optB88-vdW//r2SCAN+rVV10 gives the reaction OH* + EtSH → SEt* + H2O (EtSH = ethanethiol) on model SiOCH: methylated a-SiO2, 2.8 Si-CH3 nm⁻², 1.4 OH nm⁻² (slab cell with a surface area of 1.45 nm²) (remark: not checked against measurements; one patch of a glass that a learned potential made; the slab may have a lower form) a reaction energy to the adsorbed products, relative to the separated reactants of -0.09 eV, an overall reaction energy, separated reactants to separated products of 0.28 eV and a byproduct desorption energy, E_des of 0.37 eV.